Simulation summary

CdNi2TeO6 (R3) / r2SCAN+U / N_V (300 K): 7.2e+20 per cm³ / E(VB) − E(VB−1) in the spin channel of the valence-band maximum: 0.00 eV / energy offset to the valence-band maximum of the other spin channel: 0.16 eV